DFT results

PbYSbI2 in P3m1
functional: HSE06
computed least direct gap: 2.38 eV
computed band gap with spin-orbit coupling: 1.38 eV
computed least direct gap with spin-orbit coupling: 1.66 eV

Cs2MnAuBr6 in I4/mmm
functional: HSE06
computed least direct gap: 1.02 eV
computed band gap with spin-orbit coupling: 0.90 eV